Simulation summary

Q: What does HSE06 on r2SCAN geometries give for an H atom (of a hydroxyl; nearest O at 1.021 and 1.56 Å; its O has Ga at 1.90 Å (which has 4 O), Ga at 1.97 Å (6 O)) at interstitial H (charge -1; as a hydroxyl; nearest metals Ga at 2.4 Å, Ga at 2.5 Å, Zn at 2.5 Å, Zn at 2.7 Å and In at 2.9 Å) in low-density a-InGaZnO4 model with ρ = 5.53 g·cm⁻³ (remark: such values missed their lab check, which had only other elements; a learned potential made the glass; metals trap two of the electrons, and in HSE06 such forms are almost never as stable as charge +1; includes a lasting rearrangement of the glass)?
A: The quadrupole coupling C_Q of ²H is 0.148 MHz and the field-gradient asymmetry η is 0.18.